Q: What does PBEsol give for Al_Ni at the 35.4° Σ27 (1 -4 1)/(-11 -4 5) asymmetric GB in NiAl (CsCl structure) (antisite coverage 3.83 atoms/nm², most stable arrangement identified) (remark: not checked against measurements)?
A: The segregation energy from a substitutional site in bulk NiAl (negative if bound) (mean per antisite atom) is -1.45 eV.